Simulation summary

harmonic transition-state theory on RPBE//rev-vdW-DF2 run on the reaction WCl6* → WCl5* + Cl* on W(110) (remark: it probably has a faster way to split) finished: 200 °C forward rate constant, log10(k/s⁻¹) = 13.0, 300 °C forward rate constant, log10(k/s⁻¹) = 13.1, 400 °C forward rate constant, log10(k/s⁻¹) = 13.0, log10(k_rev/s⁻¹) at 300 °C, per site at unit coverages = -14.2, log₁₀ of the surface reaction probability per collision from the gas phase at 300 °C = 0.0
harmonic transition-state theory on r2SCAN+rVV10//rev-vdW-DF2 run on the reaction Al(iPr-amd)* → Al* + iPr-amd* on Al/Ni-terminated NiAl(110), iPr-amd: N,N'-diisopropylacetamidinate (remark: the same calculation in rev-vdW-DF2 missed its lab check on barriers) finished: 200 °C forward rate constant, log10(k/s⁻¹) = -13.7, 300 °C forward rate constant, log10(k/s⁻¹) = -9.3, 400 °C forward rate constant, log10(k/s⁻¹) = -6.2, log10(k_rev/s⁻¹) at 300 °C, per site at unit coverages = 4.8
harmonic transition-state theory on rev-vdW-DF2 run on elementary step MoO(NH)Cl₄* → MoOCl₄* + NH* on the Mo/N termination of β-Mo₂N(001) (remark: this method missed its lab check on barriers) finished: 200 °C forward rate constant, log10(k/s⁻¹) = 7.5, 300 °C forward rate constant, log10(k/s⁻¹) = 8.4, 400 °C forward rate constant, log10(k/s⁻¹) = 9.0, log10(k_rev/s⁻¹) at 300 °C, per site at unit coverages = -11.7
harmonic transition-state theory on rev-vdW-DF2 run on the reaction CH3C(CH2)CH3* → CH3C(CH2)CH2* + H* on Si-terminated Mo3Si(110) (remark: this method missed its lab check on barriers) finished: 200 °C forward rate constant, log10(k/s⁻¹) = 7.8, 300 °C forward rate constant, log10(k/s⁻¹) = 8.5, 400 °C forward rate constant, log10(k/s⁻¹) = 9.0, log10(k_rev/s⁻¹) at 300 °C, per site at unit coverages = 9.1, log₁₀ of the surface reaction probability per collision from the gas phase at 300 °C = -2.9
harmonic transition-state theory on optB88-vdW//rev-vdW-DF2 run on the reaction Rh(CH2CHCH)(CO)2* → Rh(CO)2* + CH2CHCH* on Rh(211) (remark: the same calculation in rev-vdW-DF2 missed its lab check on barriers) finished: 200 °C forward rate constant, log10(k/s⁻¹) = 9.5, 300 °C forward rate constant, log10(k/s⁻¹) = 10.1, 400 °C forward rate constant, log10(k/s⁻¹) = 10.5, log10(k_rev/s⁻¹) at 300 °C, per site at unit coverages = 10.2
harmonic transition-state theory on r2SCAN+rVV10//rev-vdW-DF2 run on cleavage of CH₃ from Si(CH₃)₂(OC(CF₃)(CHC(CF₃)(O))) to form Si(CH₃)(OC(CF₃)(CHC(CF₃)(O))) on Ru(0001) (reactant and both products adsorbed) (remark: the same calculation in rev-vdW-DF2 missed its lab check on barriers) finished: 200 °C forward rate constant, log10(k/s⁻¹) = 10.8, 300 °C forward rate constant, log10(k/s⁻¹) = 11.2, 400 °C forward rate constant, log10(k/s⁻¹) = 11.4, log10(k_rev/s⁻¹) at 300 °C, per site at unit coverages = 5.4
harmonic transition-state theory on optB88-vdW//rev-vdW-DF2 run on the reaction Al(C2H5)2(Cp)* → Al(C2H5)2* + (Cp)* on Al-terminated Al3Ti(110) (remark: the same calculation in rev-vdW-DF2 missed its lab check on barriers; the barrier may be far too high, as the path may not begin at the reactant's lowest pose; DFT didn't follow the whole path) finished: 200 °C forward rate constant, log10(k/s⁻¹) = 8.9, 300 °C forward rate constant, log10(k/s⁻¹) = 9.7, 400 °C forward rate constant, log10(k/s⁻¹) = 10.3, log10(k_rev/s⁻¹) at 300 °C, per site at unit coverages = 4.5, log₁₀ of the surface reaction probability per collision from the gas phase at 300 °C = -0.1
harmonic transition-state theory on RPBE//rev-vdW-DF2 run on decomposition of chemisorbed or physisorbed SiFI2 to surface-bound SiI2 and F on Ni/Si-terminated NiSi(111) (remark: no saddle was found on the path) finished: 200 °C forward rate constant, log10(k/s⁻¹) = 8.8, 300 °C forward rate constant, log10(k/s⁻¹) = 9.6, 400 °C forward rate constant, log10(k/s⁻¹) = 10.2
harmonic transition-state theory on optB88-vdW//rev-vdW-DF2 run on the reaction HN(CH3)2* → CH3NHCH2* + H* on Al/Co-terminated CoAl(110) (remark: the same calculation in rev-vdW-DF2 missed its lab check on barriers) finished: 200 °C forward rate constant, log10(k/s⁻¹) = 6.0, 300 °C forward rate constant, log10(k/s⁻¹) = 7.2, 400 °C forward rate constant, log10(k/s⁻¹) = 8.0, log10(k_rev/s⁻¹) at 300 °C, per site at unit coverages = 3.9, log₁₀ of the surface reaction probability per collision from the gas phase at 300 °C = -1.2
harmonic transition-state theory on RPBE//rev-vdW-DF2 run on surface reaction AlH₂I_ads → AlH₂_ads + I_ads on IrAl(110), Al/Ir termination (remark: a bond is so stretched that an adsorbate may be little more than its pieces; the barrier may be far too high, as the path may not begin at the reactant's lowest pose; the saddle is mainly another motion than the bond's breaking) finished: 200 °C forward rate constant, log10(k/s⁻¹) = 4.4, 300 °C forward rate constant, log10(k/s⁻¹) = 5.8, 400 °C forward rate constant, log10(k/s⁻¹) = 6.8, log10(k_rev/s⁻¹) at 300 °C, per site at unit coverages = 8.0
harmonic transition-state theory on rev-vdW-DF2 run on iodine transfer from adsorbed SiCl₂I₂ to the Si-terminated TiSi(210) surface (b < c < a setting) to form adsorbed SiCl₂I (remark: this method missed its lab check on barriers; an adsorbate has partly split; the barrier may be too low, as DFT didn't follow the whole path; it probably has a faster way to split) finished: 200 °C forward rate constant, log10(k/s⁻¹) = 11.8, 300 °C forward rate constant, log10(k/s⁻¹) = 11.9, 400 °C forward rate constant, log10(k/s⁻¹) = 12.0
harmonic transition-state theory on optB88-vdW//rev-vdW-DF2 run on the reaction CH3CHC(O)CHCCC* + O* → CH2CHC(O)CHCCC* + OH* on Ir(211) (remark: the same calculation in rev-vdW-DF2 missed its lab check on barriers) finished: log10 of the forward reaction rate per site in s⁻¹ at unit coverages and 200 °C = -7.0, log10 of the forward reaction rate per site in s⁻¹ at unit coverages and 300 °C = -3.6, log10 of the forward reaction rate per site in s⁻¹ at unit coverages and 400 °C = -1.1, log10(k_rev/s⁻¹) at 300 °C, per site at unit coverages = -4.7